Q: What does GGA-PBEsol give for CoTi [Pm-3m] (at 6 GPa)?
A: The density of states within about 0.2 eV of the Fermi energy is 1.348 states/eV per atom.